- As₂Se₃ [C2/m, no. 12], Zn interstitial (Znᵢ): r2SCAN+rVV10 d_min(Zn–Se), q = +2 2.62 angstrom, d_min(Zn–As), q = 0 2.40 angstrom